Simulation summary

[Cd(H3SiO4)2(H2O)4] species in an aqueous medium, octahedral, singlet, ligand bound by 2 O, protonated at O ×6; ligand, in any protonation state: silicate | B3LYP-D4/C-PCM with no outer waters | shortest bond length from Cd to the ligand's O: 2.210 Å | longest bond length from Cd to the ligand's O: 2.273 Å | shortest bond length from Cd to water: 2.371 Å | longest bond length from Cd to water: 2.525 Å